Simulation summary

With r2SCAN on HSE06 geometries, we obtain for a Mn–Al defect pair (MnGa–AlGa) in alpha-gallium mononitride (charge -1, spin 5/2, about C1 symmetry, nucleus: Ga with 4 N at 1.91 to 1.96 Å, 3.19 Å from the atom with the most spin) an e²qQ/h for ⁶⁹Ga of -9.79 MHz and a site spin magnetisation (Voronoi-cell integration) of 0.008 electrons.